{"compound": "α-cristobalite SiO2(101) surface with 4.9 single silanol groups per nm²", "system": "band of the symmetric Ga-O stretch of OH bonded to Ga (mixed with the Ga-O stretch of O bonded to Ga and Si; one mode per cell) at the reacting site before the step Ga-O-H* + HfCl4 → Ga-O-HfCl3* + HCl (earlier: GaMe3 binds at O-H and loses Me as CH4, then H2O replaces the grafted group's Me with OH, releasing CH4 (twice)), cell area 1.6 nm²", "method": "rev-vdW-DF2", "remark": "not checked against measurements; less sure, as it couples to atoms that were held", "infrared intensity (per cell, field normal to the surface) [km/mol]": 13}
{"compound": "amorphous indium gallium zinc oxide with an atomic ratio of In:Ga:Zn = 3:2:1", "system": "Ga atom (bonded to 4 O; 3.93 Å from the defect) at interstitial H (charge -1; as a hydroxyl; nearest metals Ga at 2.3 Å, Zn at 2.6 Å, In at 2.7 Å, Ga at 2.7 Å and Ga at 3.0 Å)", "method": "LAK on r2SCAN geometries", "remark": "such values missed their lab check; a learned potential made the glass; it may ionize in a larger cell; metals trap two of the electrons, and in HSE06 such forms are almost never as stable as charge +1", "quadrupole coupling C_Q of ⁷¹Ga [MHz]": -17.0}
{"compound": "uncovered (0001) face of titanium", "system": "C atom (in CHO2; bonded to H and 2 O, and to 2 Ti of the surface) of reacted HCOOH (split into CHO2 (on Ti) and H (on Ti)), adsorbate coverage of 0.84 per nm²", "method": "RPBE ΔSCF on r2SCAN+rVV10 geometries", "remark": "not checked against measurements; other products may be lower", "core-level C 1s binding-energy shift (relative to C bonded to H and 2 O in gaseous HCOOH, after adding the adsorbate-free surface's work function) [eV]": -4.29}
{"compound": "intact Si-O bond near the interface of HfO2/SiO2 on Si-strained Si0.75Ge0.25(001)", "system": "1.7 Å into the amorphous SiO2 from interface 1, the upper (001) face of Si0.75Ge0.25 against SiO2, total charge 0, reaction: among the atoms of Si-O + H2, a step that breaks Hf-H and H-H and forms O-H and Si-H", "method": "HSE06", "remark": "one path at one site in one model; a more direct path may be much lower; not checked against measurements", "energy of the transition state relative to the neutral site alone and H2 in the gas [eV]": 2.71}
{"compound": "Ge monomer on bare ZrN(100)", "method": "r2SCAN+rVV10", "remark": "this method missed its lab check on barriers; the program warned about an electronic state", "hopping diffusion barrier in the easiest direction [eV]": 1.703}
{"compound": "Ce-substituted ZnO (P63mc, Zn-site dopant fraction 2.78%, dopant concentration 1.2×10²¹ cm⁻³)", "system": "supercell with periodic neutral dopants, lattice constants from r2SCAN for the undoped host, m site, no spin-orbit", "method": "r2SCAN", "remark": "not checked against measurements; another form is close in energy, and other methods may prefer it", "mean energy of the minority-spin Ce f level in the conduction band (above the valence band edge) [eV]": 4.29, "bottom of the minority-spin Ce f level in the conduction band (above the valence band edge) [eV]": 3.62, "top of the minority-spin Ce f level in the conduction band (above the valence band edge) [eV]": 5.64, "filling of the minority-spin Ce f level in the conduction band [%]": 0.0, "share on Ce of the minority-spin Ce f level in the conduction band [%]": 80}
{"compound": "diamond-cubic Ge", "space_group": "Fd-3m", "system": "P on Ge's site next to P on Ge's site, at the measured lattice, charge 0, D3d symmetry", "method": "r2SCAN", "remark": "the cell may be too small; may depend on the cell's size and k-points", "mean distance from P to 3 Ge neighbours (for the other of the defect's two P) [Å]": 2.354, "mean distance from P to 3 Ge neighbours (for one of the defect's two P) [Å]": 2.354, "net spin moment [μB]": 0}
{"compound": "gaseous Mo(CO)4(py)⁻", "system": "doublet, anion of: tetracarbonyl(pyridine)molybdenum", "method": "ωB97X-D3(BJ)", "highest Hirshfeld spin population on one carbonyl ligand": 0.24, "Hirshfeld spin population on the pyridine ligand": 0.15}
{"compound": "ordered AlSb0.125As0.875", "space_group": "F-43m", "system": "N_Sb, chemically ordered alloy, growth conditions giving the lowest formation energy, Δμ(N) = -2.71 eV, Δμ(Sb) = 0 eV with respect to elemental N and Sb", "method": "r2SCAN with HSE06 band edges", "remark": "the defect may not keep this charge in a larger cell; not checked against measurements", "formation energy with Fermi level at valence band top (charge -1) [eV]": 3.94}
{"compound": "first intermediate in the aqueous oxidation of the Si-Si bond of SiF3-SiF3 (a cluster model of silicon) by H2O2", "system": "3 further explicit waters, etchant at 1 mol/L, multistep oxidation; at this point: adduct", "method": "ωB97M-V/SMD//B3LYP-D4", "Si-Si Wiberg bond order (bond to the leaving group)": 0.82, "intrinsic atomic orbital charge on the central Si [e]": 1.59, "intrinsic atomic orbital charge on the leaving Si [e]": 1.57, "Si-O Wiberg bond order (new bond)": 0.31}
{"compound": "(-111) face of monoclinic-phase HfO2 hydroxylated to 2.3 terminal and 2.3 bridging OH nm⁻² with 2.3 coadsorbed H2O nm⁻²", "system": "N atom (in C8H24N4Ta; bonded to 2 C and Ta; one of 3 alike) of the adsorbed product of the step O-H* + Ta(NMe2)5 → O-Ta(NMe2)4* + HNMe2, adsorbate coverage of 0.76 per nm²", "method": "HSE06 ΔSCF on r2SCAN+rVV10 geometries", "remark": "not checked against measurements; the product may have lower forms", "core-level N 1s binding-energy shift (relative to N bonded to 2 C and Ta in gaseous Ta(NMe2)5, a mean over 5 such atoms) [eV]": -0.24}
{"compound": "(10-10) surface of fluorinated wurtzite-type ZnO, 11.9 F atoms/nm²", "system": "ligand transfer F* + GeCl4 → Cl* + GeFCl3, which hands Cl to a top Zn atom (originally bonded to 4 F and 1 O), 1.34 nm² surface cell", "method": "rev-vdW-DF2//r2SCAN+rVV10", "remark": "not checked against measurements; the surface is metastable, as it has a lower form", "energy of the most strongly bound state found (relative to the separated reactants) [eV]": -0.90, "reaction energy (from the most strongly bound state found to the separated products) [eV]": 0.50}
{"compound": "diffusion of the interstitial Cu along the (10-13) twin boundary in WC-type TaN", "method": "RPBE", "remark": "not checked against measurements", "segregation energy from the same defect in bulk TaN (negative if bound) [eV]": -5.26}
{"compound": "HfZrO4", "space_group": "Pc", "system": "vacancy of O next to interstitial H, on the O site with 1 Hf + 2 Zr neighbours at a mean 2.11 Å, net spin 0 μB at charge -1 and 1 μB at charge -2, in a metastable form at charge -1", "method": "DD-r2SCAN", "remark": "a lower electronic state was found; such barriers missed their lab check, and real ones can be far lower", "classical capture barrier from the configuration-coordinate curves (electron capture at charge -1) [eV]": 0.00, "Marcus capture barrier (electron capture at charge -1) [eV]": 0.00}
{"compound": "GaN(10-10), with one OH on each top Ga and one H on each top N, after replacing 4.1 OH per nm² by Br", "system": "removal of one surface atom as GaBr3(g), 0.99 nm² cell", "method": "rev-vdW-DF2//r2SCAN+rVV10", "remark": "not checked against measurements; an upper bound", "removal energy (at the easiest site found, with any ligands taken from the surface) [eV]": 5.95}
{"compound": "Mo(N(CH3)2)4 adsorbed on Mo(321) precovered with 10.8 NH per nm²", "system": "surface cell area 1.67 nm²", "method": "rev-vdW-DF2", "net Bader charge on the adsorbate [e]": 0.01, "work function change on adsorption [eV]": -0.29, "highest harmonic wavenumber of the adsorbate [cm-1]": 3004}
{"compound": "interstitial H in amorphous Ga-Zn-O with an Ga/Zn atomic ratio of 1/1", "system": "model 7 (162 atoms/cell)", "method": "DD-PBE0 + transition-state theory with r2SCAN prefactors", "remark": "a learned potential made the glass; the activation energy is too high, to judge by measurements", "log10 of the defect's diffusivity in cm²/s (charge +1, at 100 °C)": -17.5, "log10 of the defect's diffusivity in cm²/s (charge +1, at 200 °C)": -14.2, "log10 of the defect's diffusivity in cm²/s (charge +1, at 300 °C)": -12.1, "log10 of the defect's diffusivity in cm²/s (charge +1, at 400 °C)": -10.6}
{"compound": "interstitial O near the interface of SiO2 on 4H-SiC(1-100)", "system": "0.0 Å into the 4H-SiC from interface 2, bonded to 1 C + 1 Si at charge +1, bonded to 2 Si at charge -2", "method": "HSE06", "remark": "one site in one model; the defect moves or rebonds away from this site; this method missed its lab check; includes rebonding", "mass-weighted displacement ΔQ between the charge states (0/-2) [amu^½ Å]": 12.2}
{"compound": "a-GeSe2", "system": "one HF molecule, lowest-energy interstitial site of one cell, centre 3.08 Å from the nearest pristine host atom, shortest contact with the host H···Se 2.29 Å", "method": "r2SCAN on r2SCAN+rVV10 geometries", "remark": "not checked against measurements; a learned potential made the glass", "solution energy (from the free gas, negative if bound) [eV]": -0.34}
{"compound": "4H-SiC", "system": "C_Si–As_Si complex, 4H polytype, charge +1, on the Si site with 4 C at 1.88 to 1.89 Å, atom: C with 4 C at 1.67 to 1.68 Å, part of the defect", "method": "HSE06 ΔSCF on r2SCAN geometries", "remark": "such values missed their lab check", "core-level C 1s binding-energy shift (relative to the mean over C's sites in the perfect crystal) [eV]": 3.97}
{"compound": "wurtzite BeO", "system": "H_i–F_O complex, charge 0, Cs symmetry, local vibrational mode: the 3rd highest of 3, a bend or wag of H across its bonds to Be and Be", "method": "r2SCAN", "share of the mode's kinetic energy (on the defect's H)": 0.88, "angle of the motion from the c axis (for the defect's H) [degrees]": 27}
{"compound": "polar orthorhombic (Pca21) ZrO2 with V on 12.5% of the cation sites and N on 6.25% of the anion sites", "system": "stress-free, one quasi-random Zr28V4O60N4 cell, uniform polarization reversal through the tetragonal structure", "method": "HSE06 on r2SCAN+rVV10 geometries", "remark": "the polar phase is strongly distorted; a more distorted form of the stress-free polar phase is lower", "calculated band gap (at the transition state) [eV]": 3.45}
{"compound": "MgAl2O4 spinel", "space_group": "Fd-3m", "system": "Bi_Mg", "method": "r2SCAN with HSE06 band edges", "remark": "spin-orbit coupling matters here, and is left out; the host's gap may be too narrow", "transition level above valence band (+2/+1) [eV]": 1.66, "transition level below conduction band (+2/+1) [eV]": 5.53, "transition level above valence band (+1/0) [eV]": 5.89, "transition level below conduction band (+1/0) [eV]": 1.29, "transition level above valence band (0/-1) [eV]": 6.63, "transition level below conduction band (0/-1) [eV]": 0.55}
{"compound": "AlH(CH3)2Cl* + TiCl3* -> Ti(CH3)Cl3* + AlH(CH3)Cl* on Al-terminated Al3Ti (110)", "method": "optB88-vdW//rev-vdW-DF2", "remark": "this method puts whole depositions too far uphill", "reaction energy (each species adsorbed separately) [eV]": -0.45}